Computed values

According to LDA, LuAlH6 (R-3m) (at 4 GPa) (remark: doubtful) has a hole effective mass (harmonic mean over directions) of 0.355 mₑ.

At the MVS level, coesite (SiO2) (+2% isotropic strain within the (100) plane) shows a hole effective mass (harmonic mean over directions) of 3.137 mₑ and a median optical excitation energy of 14.86 eV.

At the rSCAN level, SnPbS2 (Amm2) (under biaxial strain of +1% in the (001) plane, other dimensions fixed) shows a hole effective mass (harmonic mean over directions) of 0.229 mₑ.

According to GLLB-SC, Cd2Pb2SSe3 (Cm) (external pressure of 4.5 GPa) has a hole effective mass (harmonic mean over directions) of 0.497 mₑ.

At the GGA-PBEsol level, Li2SiWO6 (R3) (remark: doubtful: two programs disagree under PBEsol) shows a hole effective mass (harmonic mean over directions) of 1.794 mₑ.

According to TASK, PtSnTiS6 (R3) (-1% isotropic strain within the (0001) plane) (remark: doubtful) has a hole effective mass (harmonic mean over directions) of 1.296 mₑ.

According to SCAN+rVV10, post-perovskite MgGeO3 (Cmcm) (external pressure of 8 GPa) has a hole effective mass (harmonic mean over directions) of 1.666 mₑ.

According to LDA, Rb2SBr4 (I4/mmm) (under +3% shear between [100] and [001]) (remark: doubtful) has a hole effective mass (harmonic mean over directions) of 6.740 mₑ.

At the LDA level, C2N2O6S2 (C2/c) (at 3 GPa) (remark: doubtful) shows a hole effective mass (harmonic mean over directions) of 5.651 mₑ.

According to HSE12s, PbZn3S2Se2 (Pmm2) (remark: doubtful) has a hole effective mass (harmonic mean over directions) of 0.409 mₑ.

At the HSE level, TiMnCu2S4 (Fmm2) (fixed Cu2MnZrS4 cell) (remark: doubtful) shows a hole effective mass (harmonic mean over directions) of 2.915 mₑ.

Experiment gives unstrained ZnS (wurtzite, P63mc) a hole mass of 0.6 m_e. According to r²SCAN, 8H-ZnS (P63mc) (+1.2% biaxial strain in the (11-20) plane) has a hole effective mass (harmonic mean over directions) of 0.485 mₑ, an E(ε) − E(0) of 2.333 meV atom⁻¹ and an avg. in-plane stress (+ = tension) of 1.715 GPa.

According to LAK, PtSnS4 (Pma2) has a hole effective mass (harmonic mean over directions) of 0.954 mₑ.

According to r2SCAN+D3(BJ), Li2RbCsBr4 (Imm2) (remark: doubtful) has a hole effective mass (harmonic mean over directions) of 1.321 mₑ.

According to GGA-PBEsol, Na2TeO4 (I4/mmm) has a hole effective mass (harmonic mean over directions) of 1.817 mₑ, a shear modulus (VRH average) of 47.26 GPa, a VRH-averaged elastic modulus E of 121.0 GPa, an elastic tensor component C11 of 249.2 GPa and an elastic tensor component C12 of 15.60 GPa.

At the LDA level, BaSrTl4Se4 (P2/m) shows a hole effective mass (harmonic mean over directions) of 0.330 mₑ.

At the MS-PBEl level, C8H6Br2N2 (Pca21) shows a hole effective mass (harmonic mean over directions) of 1.724 mₑ.

According to GGA-PBEsol, ZnHg2CdS4 (P1) has a hole effective mass (harmonic mean over directions) of 0.123 mₑ and an E − E(I-42m ordering) of 7.082 meV atom⁻¹.

According to GGA-PBEsol, Sc2Se3 (Fddd) (+3% [001] uniaxial strain) has a hole effective mass (harmonic mean over directions) of 0.301 mₑ, an E(ε) − E(0) of 5.428 meV atom⁻¹ and a uniaxial stress (tension positive) of 2.567 GPa.

According to GGA-PBEsol, In3GaAl2As6 (Cm) (-1.2% biaxial strain in the (001) plane) has a hole effective mass (harmonic mean over directions) of 0.085 mₑ, a median optical excitation energy of 3.524 eV, an E(ε) − E(0) of 2.679 meV atom⁻¹ and an avg. in-plane stress (+ = tension) of -1.335 GPa.

According to HLE17, Ge2BiNbO6 (R3) has a hole effective mass (harmonic mean over directions) of 0.926 mₑ.

According to r²SCAN, CrLiKO4 (I-4) (-1% isotropic strain within the (001) plane) (remark: doubtful) has a hole effective mass (harmonic mean over directions) of 5.332 mₑ.

According to r²SCAN, Sc2TaNbO8 (Pnc2) (at 8 GPa) (remark: doubtful) has a hole effective mass (harmonic mean over directions) of 0.922 mₑ.

According to PBEsol+SOC, Bi2UO6 (P-3m1) (under biaxial strain of +3% in the (0001) plane, other dimensions fixed) has a hole effective mass (harmonic mean over directions) of 2.261 mₑ, an E(ε) − E(0) of 25.93 meV atom⁻¹ and an avg. in-plane stress (+ = tension) of 9.366 GPa.